Computed values

With PET-OMat-S (machine-learned potential), we obtain for orthorhombic Cu4Hg2SnGeS8 [No. 38] an enthalpy of formation of -0.29 eV/atom.